We ran DFT (r2SCAN) on BiGaO2 (01-12) [R-3m] and found that its vacuum work function is 3.75 eV.

When BaCaSi [Pnma] is calculated with hybrid DFT (HSE06), the theoretical direct band gap is 0.66 eV.

When PoSe3 [P21/m] is calculated with optB86b-vdW, the theoretical electronic band gap is 0.00 eV.

We ran r2SCAN+rVV10 on Si3As4O12 [P1] and found that its pressure derivative of the average refractive index (dn/dP) is 23.21 10⁻³ per GPa, its maximum stress-optic constant C is 14 per TPa, its maximum acousto-optical figure of merit n⁶p²/(ρv³) for longitudinal sound waves is 24.62 10⁻¹⁵ s³/kg and its maximum Brillouin figure of merit n⁷p²/(ρv) is 388.5 10⁻⁹ m² s/kg.

We ran Ziman's formula (on r2SCAN's electron-phonon coupling, with PBEsol's spin-orbit correction) on TaPt2 [Cmcm] (spin-orbit: if heavy) and found that its temperature coefficient of the phonon-limited resistivity at 300 K (r2SCAN, with any spin-orbit correction) is 0.345 % per K.

We ran hybrid DFT (HSE06) on YN [F-43m] (temperature: 300) and found that its lattice thermal cond. κ_latt ∥ c (T = 300 K, HSE06, Boltzmann eq.) is 72.28 W/m·K.

When Cu3TiTa3O11 [P6322] is calculated with Boltzmann equation in r2SCAN+U, the mode-averaged phonon linewidth normalized by frequency at 300 K in r2SCAN with a Hubbard U correction is 12.2 %.

When TiS3 [P21/m] is calculated with TASK, the theoretical direct–fundamental bandgap difference (TASK) is 0.03 eV.

We ran DFT (r2SCAN) on KTaS2 [P63/mmc] and found that its G-modulus is 51 GPa and its Young's modulus is 128 GPa.

When Hg3O2 [R32] is calculated with r2SCAN+D4, the theoretical electronic band gap is 1.53 eV.

When Hf3Ti2TaN6 [Cm] is calculated with DFT (r2SCAN), the incompressibility is 273 GPa.

When the (011) surface of KNaGa2Sb8 [Pmn21] is calculated with r2SCAN+rVV10 (remark: perhaps lowered by a distortion), the surface energy is 0.56 J m-2.

We ran r2SCAN+rVV10 on In3Te2Se2 [C2/m] and found that its intraband plasma frequency for a-axis polarisation is 2.56 eV, its plasma frequency along the b axis is 3.77 eV, its c-axis plasma energy ħω_p is 3.93 eV and its highest Drude plasma frequency along any direction is 3.93 eV.

We ran DFT (r2SCAN) on the (01-18) surface of Sc8MoB12O3 [P-3m1] and found that its surface energy is 1.98 J m-2.

When ordered AgAlSe1.5S0.5 [C2] is calculated with DFT (r2SCAN), the incompressibility is 57 GPa.

We ran DFT-PBEsol on Ti4MoCN4 [I4/mmm] and found that its theoretical electronic band gap is 0.00 eV.